mBEEF gives the (100) surface of Hf2Ga2Al in Fdd2 (11.6 Å film) (remark: doubtful: it includes the strain energy of another functional's geometry) a surface energy of 1.76 J/m2.

PET-OMat-S (machine-learned potential) predicts that the (100) surface of TaMnPt2 in I4/mmm (3.9 Å film) has a surface energy of 2.12 J/m2.

HSEsol gives the Hf2NbCN2 (100) surface in I4mm (t_film = 9.5 Å) (remark: doubtful: it includes the strain energy of another functional's geometry) a surface energy of 3.23 J/m2.

PET-OMAD-S (machine-learned potential) predicts that the (100) surface of ZrIn2Ga in I4/mmm (6.1 Å film) has a surface energy of 1.28 J/m2.